Simulation summary

r²SCAN+rVV10 predicts that a freestanding (110)-oriented tetragonal ZrO2 (P42/nmc) thin film with a thickness of 8 cation layers (indexed in a 3.6 × 3.6 × 5.2 Å basis, double-sided H2O adsorption, 2 per side per 26 Å² cell) (remark: not checked against measurements) has a layer-averaged cation Bader charge (cation layer 1 from the surface, mean of top and bottom) of 2.71 e, a layer-averaged cation Bader charge (cation layer 2 from the surface, mean of top and bottom) of 2.68 e, a layer-averaged cation Bader charge (cation layer 3 from the surface, mean of top and bottom) of 2.69 e and a layer-averaged cation Bader charge (cation layer 4 from the surface, mean of top and bottom) of 2.68 e.

r²SCAN+rVV10 predicts that a free-standing (100) slab of monoclinic (P21/c) HfO2 with 6 cation layers (ε_xx = ε_yy = +3%, clean slab) (remark: not checked against measurements) has a layer-averaged cation Bader charge (cation layer 1 from the surface, mean of top and bottom) of 2.57 e, a layer-averaged cation Bader charge (cation layer 2 from the surface, mean of top and bottom) of 2.64 e and a layer-averaged cation Bader charge (cation layer 3 from the surface, mean of top and bottom) of 2.65 e.